Computed values

cubic diamond (C), $\mathrm{Be_{C}}$, charge +1, spin 3/2, about Td symmetry, nucleus: C with 4 C at 1.54 Å, 4.36 Å from the atom with the most spin, mean of 12 alike by r²SCAN on HSE06 geometries (remark: in a test radical the isotropic part was over 25% off the all-electron value) => A$_{iso}$(¹³C) -1.12 MHz, dipolar ¹³C hyperfine coupling constant T (A∥ = a$_{iso}$ + 2T) 0.23 MHz